First-principles data

According to PBEsol, Si: silicon with 1 Pt and 3 H added, in charge state +1, structure 78a3d4 has an energy relative to the starting structure of -0.07 eV. According to r²SCAN+rVV10, AgZn2GaS4 in I-4 has an atomic volume of 20.2 Å³/atom. At the GGA-PBE level, the (10-10) surface of NaPt in P-6m2 shows a surface formation energy of 0.18 J m⁻². According to BEEF-vdW, Li4Mg3O5 in R-3m has an E_f of -2.30 eV per atom.